DFT results

Ba3P6O6N8 (space group P-3) by HSE06 => calculated least direct gap 6.13 eV
Ru2TiGe(331) surface (space group Fm-3m) by r²SCAN => work function 4.3 eV
Y3Cu2Ga (space group P-3m1) by r²SCAN => shear modulus 36 GPa, Young's modulus 93 GPa
Li7W5O16 (space group P1) by r²SCAN+U => formation energy -2.2 eV/atom
FeSi-type AuBe(111) surface by r²SCAN => surface energy 1.2 J/m2
MgCdSeS (space group P3m1) by r²SCAN+rVV10 => formation energy -1.1 eV/atom
Li2B2Se5 (space group C2/c) by derived from G0W0@r²SCAN => calculated least direct gap by G0W0, before the exciton 3.14 eV
Ta5Mo11 (space group Pm) by r²SCAN => bulk modulus 252 GPa
zinc blende GeSi by r²SCAN => density 3.92 g/cm³, energy above competing phases 13 meV/atom, cohesive energy 4.26 eV/atom
BaAl2O(BO3)2 (space group R32), compare: mixture by BEEF-vdW against the same mixture relaxed again => energy in BEEF-vdW above the mixture of its competing phases -11 meV per atom
Ag6SbF12(0001) surface (space group R-3) by r²SCAN => surface energy 0.2 J/m2
MgTi4Co5 (space group P4/mmm) by r²SCAN => shear modulus 85.9 GPa, Young's modulus 211 GPa